DFT results

HSE06 gives TiPd9Te2 (P4/mmm) a density of electronic states g(E) within roughly 0.4 eV on either side of the Fermi level of 0.472 states/eV per atom.